Simulation summary

amorphous Ga-Zn mixed oxide with a molar Ga-to-Zn ratio of 1:5, Zn atom (bonded to 5 O and 1 H; to 5 O without the defect; 1.71 Å from the defect) at interstitial H (charge -1; as H on metal; nearest metals Zn at 1.6 Å, Zn at 1.7 Å, Zn at 2.7 Å, Zn at 2.9 Å and Zn at 3.0 Å) by HSE06 on r²SCAN geometries (remark: such values missed their lab check; a learned potential made the glass; usually not the lowest form at this charge; includes a lasting rearrangement of the glass) -> ⁶⁷Zn NQCC (C_Q) -12.5 MHz